Computed values

* (101) face of alpha-cristobalite SiO₂ carrying 4.9 hydroxyls per square nanometre as single silanols, O atom (in C2H5Cl2HfO2; bonded to H, C and Hf) of the adsorbed product of the step O-HfCl3* + glycol → O-HfCl2(OCH2CH2OH)* + HCl (earlier: HfCl4 binds at O-H and loses Cl as HCl), adsorption density 0.61 nm⁻²: r2SCAN ΔSCF on r2SCAN+rVV10 geometries (remark: its lab check passed, but had no case like this; the product may have lower forms) BE(O 1s) relative to E_vac of the surface prior to adsorption (single-line experimental calibration) 540.26 eV, O 1s BE shift from the substrate signal 2.29 eV, initial-state contribution to the O 1s core-level shift relative to the substrate peak 1.86 eV, O 1s core-level shift from the substrate line (final-state part only) 0.43 eV